gas-phase dissociation InMe(OtBu) → InMe + OtBu by r2SCAN-D4//ωB97X-D3(BJ) (remark: not checked against measurements) => bond dissociation energy at 0 K 2.02 eV
the gas-phase dissociation GeMe2(OH)2 → GeMe2(OH) + OH by PBE0-D3(BJ)//ωB97X-D3(BJ) (remark: not checked against measurements) => bond dissociation energy at 0 K 4.44 eV
splitting of a free TeOCl2 molecule into neutral TeCl2 and O fragments by ωB97M-V//ωB97X-D3(BJ) (remark: not checked against measurements) => bond dissociation energy at 0 K 3.54 eV
splitting of a free H2SO4 molecule into neutral HOSO3 and H fragments, parent molecule: sulfuric acid by B2GP-PLYP-D3(BJ)//ωB97X-D3(BJ) (remark: not checked against measurements) => bond dissociation energy at 0 K 4.59 eV